DFT results

HSE03 run on Ni2PdIrGe2 (P4mm) finished: calculated E_g = 0.00 eV